formula & symmetry & system & method & remark & result \\
\hline
hydroxylated (101) face of α-cristobalite SiO2 with 4.9 OH nm⁻² present as single silanols & - & band of the bend of OH bonded to Si (mixed with the Si-O stretch of OH bonded to Si; motion of the slab's own bonds; the higher in wavenumber of 2 such; 4 modes per cell) at the reacting site before the step O-H* + SiPh(OMe)3 → O-SiPh(OMe)2* + MeOH, 1.6 nm² cell & r2SCAN+rVV10 & such values missed their lab check in r2SCAN+rVV10 & intensity-weighted harmonic frequency ΣI_iω_i/ΣI_i 959 cm^-1; ν̃_harm with H replaced by ²H 733 cm^-1 \\
bare Si(100), with buckled dimers (p(2×2)) & - & band of the symmetric C-H stretch of CH3 bonded to Si (3 modes per cell) at the reacting site after the step SiMe3Cl → SiMe3* + Cl*, 1.2 nm² cell & PBEsol & the product may have lower forms & intensity-weighted harmonic frequency ΣI_iω_i/ΣI_i 2937 cm^-1 \\
monoclinic hafnium(IV) oxide & P21/c & H_i-S_O pair, charge +3, at a 3-fold site of O, C1 symmetry, local vibrational mode: the highest of 2, mainly a stretch of O-H & r2SCAN & - & harmonic frequency 3511 cm^-1; harmonic vibrational frequency of the deuterated defect (H → D) 2552 cm^-1; ω_harm (¹⁶O→¹⁸O, one O at 0.98 Å from defect H) 3500 cm^-1 \\
β-Si3N4(0001) with NH2 and NH coverages of 6.0 and 6.0 nm⁻² & - & band of the antisymmetric deformation of CH3 bonded to Si (4 modes per cell) at the reacting site after the step N-H* + SiMe2(NMe2)2 → N-SiMe2(NMe2)* + HNMe2, 1.5 nm² cell & PBEsol & such values missed their lab check in r2SCAN+rVV10; the product may have lower forms & intensity-weighted harmonic frequency ΣI_iω_i/ΣI_i 1386 cm^-1 \\
4H-carborundum & P63mc & C_i-B_Si pair, 4H polytype, charge +1, Cs symmetry, local vibrational mode: the 3rd highest of 5 & PBEsol at r2SCAN's lattice & - & harmonic frequency 1083 cm^-1 \\
fluorinated α-Al2O3(0001), with 15.3 bridging F per nm² & - & band of the antisymmetric Al-F stretch of F bonded to two Al (mixed with the skeletal bend at Al bonded to three F and three O; the higher in wavenumber of 2 such; one mode per cell), 1.4 nm² cell & r2SCAN+rVV10 & such values missed their lab check in r2SCAN+rVV10 & harmonic vibrational frequency 584 cm^-1 \\